DFT results

With r²SCAN on r²SCAN+rVV10 geometries, we obtain for a free-standing (001) slab of monoclinic (P21/c) ZrO2 with 6 cation layers (2×1 supercell, non-passivated, 2 Al_Zr and 1 V_O in each 54 Å² cell, dopants placed in the interior (middle) layers) (remark: not checked against measurements; the doped film is only metastable) a solution energy E_sol with respect to α-alumina and monoclinic ZrO2 of 1.087 eV per Al and a size of the change in the vacuum-level discontinuity caused by doping of 0.01 eV.